DFT results

Formula  Symmetry  Case  Functional  Remark  Result
CuCo₅(112̄0) surface  P6̄m2  slab thickness = 3.7 Å  r²SCAN  -  mean nearest-neighbor separation 2.346 Å; separation of the film's two opposite outermost atomic planes 2.416 Å; shortest interatomic contact 2.252 Å
Au₆Pd₂Cr(010) surface  C2/m  slab thickness = 7.9 Å  r²SCAN  not the ground state  mean nearest-neighbor separation 2.784 Å; separation of the film's two opposite outermost atomic planes 6.071 Å; shortest interatomic contact 2.719 Å
CuAu₃Hf₂(110) surface  P4mm  slab thickness = 9.8 Å  r²SCAN  -  mean nearest-neighbor separation 2.773 Å; separation of the film's two opposite outermost atomic planes 7.563 Å; shortest interatomic contact 2.684 Å
ZnSr  -  (001) film, approximately 12 Å thick, with Si on the outermost Zn sites  GGA-PBEsol  -  mean nearest-neighbor separation 2.851 Å; thickness d from the bottommost to the topmost atom 9.659 Å
Y₂MgCa  -  (110) film, thickness: approx. 8 Å, indexing: ordered cell, substitution: Na for outermost Ca  GGA-PBEsol  -  mean nearest-neighbor separation 3.270 Å; thickness d from the bottommost to the topmost atom 5.478 Å; minimum distance d_min from a substitution site to any atom in the rest of the slab 3.731 Å
NiCdF₄(100) surface  Cmmm  slab thickness = 10.4 Å  HSE  -  mean nearest-neighbor separation 2.036 Å; separation of the film's two opposite outermost atomic planes 9.793 Å; shortest interatomic contact 1.944 Å
GaY₆As₂(101̄0) surface  P6̄2m  slab thickness = 6.8 Å  r²SCAN  -  mean nearest-neighbor separation 2.911 Å; separation of the film's two opposite outermost atomic planes 5.292 Å; shortest interatomic contact 2.880 Å
CuMgAs(112̄0) surface  P3m1  slab thickness = 8.2 Å  r²SCAN  -  mean nearest-neighbor separation 2.472 Å; separation of the film's two opposite outermost atomic planes 6.705 Å; shortest interatomic contact 2.351 Å
In3Al2P5  C2  (100) surface, 18.1 Å film  r²SCAN  -  mean nearest-neighbor separation 2.421 Å; separation of the film's two opposite outermost atomic planes 17.26 Å; shortest interatomic contact 2.282 Å
CoIr₂Ru(110) surface  P4/mmm  slab thickness = 5.7 Å  GGA-PBEsol  -  mean nearest-neighbor separation 2.533 Å; separation of the film's two opposite outermost atomic planes 3.659 Å; shortest interatomic contact 2.505 Å
CuRbTe₃(001) surface  C2/c  slab thickness = 7.7 Å  r²SCAN  -  mean nearest-neighbor separation 2.772 Å; separation of the film's two opposite outermost atomic planes 6.584 Å; shortest interatomic contact 2.512 Å
Mg2LaZn2  -  (100) film, about 9 Å thick (on the ordered crystal's own axes), with Ce for the outermost La  GGA-PBEsol  -  mean nearest-neighbor separation 2.711 Å; thickness d from the bottommost to the topmost atom 6.454 Å; minimum distance d_min from a substitution site to any atom in the rest of the slab 3.038 Å
CuSrGe(112̄0) surface  P6̄m2  slab thickness = 10.4 Å  r²SCAN  -  mean nearest-neighbor separation 2.636 Å; separation of the film's two opposite outermost atomic planes 8.350 Å; shortest interatomic contact 2.313 Å
Al₂MnGe  -  (001) film, thickness: approx. 8 Å, indexing: ordered cell, substitution: Ga for outermost Al  GGA-PBEsol  -  mean nearest-neighbor separation 2.511 Å; thickness d from the bottommost to the topmost atom 7.122 Å; minimum distance d_min from a substitution site to any atom in the rest of the slab 2.706 Å
Ti₆N₂O(101̄0) surface  P3̄1m  slab thickness = 17.8 Å  r²SCAN  -  mean nearest-neighbor separation 2.055 Å; separation of the film's two opposite outermost atomic planes 16.32 Å; shortest interatomic contact 1.916 Å
WMo3ReS10  Cm  sheet, 2 layers  r2SCAN+D3(BJ)  -  mean nearest-neighbor separation 2.392 Å; thickness d from the bottommost to the topmost atom 9.226 Å; average layer-to-layer distance 6.126 Å
Ag₂SrGeSi(100) surface  I4mm  slab thickness = 8.7 Å  r²SCAN  -  mean nearest-neighbor separation 2.617 Å; separation of the film's two opposite outermost atomic planes 7.115 Å; shortest interatomic contact 2.325 Å
PdZn5  Amm2  (110) surface, 5.8 Å film  GGA-PBEsol  -  mean nearest-neighbor separation 2.533 Å; separation of the film's two opposite outermost atomic planes 4.502 Å; shortest interatomic contact 2.443 Å
Sr2ZnNAs  P21/m  (100) surface, 6.5 Å film  HSE  -  mean nearest-neighbor separation 2.317 Å; separation of the film's two opposite outermost atomic planes 4.144 Å; shortest interatomic contact 1.923 Å
Cd₂MgO₃(100) surface  Cmc2₁  slab thickness = 10.5 Å  HSE  -  mean nearest-neighbor separation 2.024 Å; separation of the film's two opposite outermost atomic planes 8.503 Å; shortest interatomic contact 1.947 Å
ordered Mg₀.₅Cd₀.₅S₀.₅Se₀.₅(112̄0) surface  P3m1  slab thickness = 10.4 Å  HSE  -  mean nearest-neighbor separation 2.491 Å; separation of the film's two opposite outermost atomic planes 8.733 Å; shortest interatomic contact 2.360 Å
Na2TlNbO4  I-42m  (100) surface, 5.9 Å film  GGA-PBEsol  -  mean nearest-neighbor separation 2.043 Å; separation of the film's two opposite outermost atomic planes 4.798 Å; shortest interatomic contact 1.815 Å
indium gallium zinc oxide(112̄0) surface  R3m  slab thickness = 6.6 Å  r²SCAN  -  mean nearest-neighbor separation 1.937 Å; separation of the film's two opposite outermost atomic planes 5.213 Å; shortest interatomic contact 1.851 Å
Ta  Im-3m  (001) surface, 8.2 Å film  r²SCAN  -  mean nearest-neighbor separation 2.766 Å; separation of the film's two opposite outermost atomic planes 6.199 Å; shortest interatomic contact 2.739 Å
CrLiGe₂O₆(001) surface  C2/c  slab thickness = 10.2 Å  HSE  -  mean nearest-neighbor separation 1.759 Å; separation of the film's two opposite outermost atomic planes 9.573 Å; shortest interatomic contact 1.674 Å
NiSeS(001) surface  P2₁3  slab thickness = 5.7 Å  r²SCAN  -  mean nearest-neighbor separation 2.276 Å; separation of the film's two opposite outermost atomic planes 4.495 Å; shortest interatomic contact 2.259 Å
FeCo3Ga2  P4/mmm  (101) surface, 5.4 Å film  r²SCAN  -  mean nearest-neighbor separation 2.391 Å; separation of the film's two opposite outermost atomic planes 4.677 Å; shortest interatomic contact 2.348 Å
Heusler AlNi₂Ta(110) surface  -  slab thickness = 8.4 Å  r²SCAN  -  mean nearest-neighbor separation 2.469 Å; separation of the film's two opposite outermost atomic planes 6.393 Å; shortest interatomic contact 2.459 Å
MnPt2Ni9  P-3m1  (0001) surface, 6.2 Å film  GGA-PBEsol  -  mean nearest-neighbor separation 2.478 Å; separation of the film's two opposite outermost atomic planes 4.118 Å; shortest interatomic contact 2.468 Å
Al₂Ga₂Mg(100) surface  I4/mmm  slab thickness = 6.2 Å  r²SCAN  -  mean nearest-neighbor separation 2.622 Å; separation of the film's two opposite outermost atomic planes 4.467 Å; shortest interatomic contact 2.441 Å
BaAu3Bi3  P63/m  (0001) surface, 9.6 Å film  GGA-PBEsol  -  mean nearest-neighbor separation 2.867 Å; separation of the film's two opposite outermost atomic planes 7.446 Å; shortest interatomic contact 2.766 Å
Cu₅Au  -  (10-10) film, ~12 Å thick ({11-20} of the parent hexagonal lattice), outermost Cu replaced by Ag  GGA-PBEsol  -  mean nearest-neighbor separation 2.581 Å; thickness d from the bottommost to the topmost atom 11.11 Å; minimum distance d_min from a substitution site to any atom in the rest of the slab 2.698 Å